Simulation summary

| crystal | method | remark | reaction energy (each species adsorbed separately) [eV] |
|---|---|---|---|
| the reaction Ru(C2H5)Cp(CO)2* → Ru(C2H5)Cp(CO)* + CO* on Ru(10-11) | optB88-vdW//rev-vdW-DF2 | this method puts whole depositions too far uphill; a bond is so stretched that an adsorbate may be little more than its pieces | -1.33 |
| the reaction MoO(OH)* + H* → MoO* + H2O* on Mo(321) | optB88-vdW//rev-vdW-DF2 | this method puts whole depositions too far uphill | 1.29 |